Q: What does r2SCAN give for Sc2NiPt (Fm-3m)?
A: The permittivity at 633 nm (ε1) is -2.8 and the permittivity at 633 nm (ε2) is 7.2.

Q: What does r2SCAN + SOC give for RbKF<sub>2</sub> (R-3m, rhombohedral)?
A: The valence spin splitting is 0.00 meV, the valence spin splitting coefficient α is 0.00 eV Å, the conduction spin splitting is 0.00 meV and the conduction spin splitting coefficient α is 0.00 eV Å.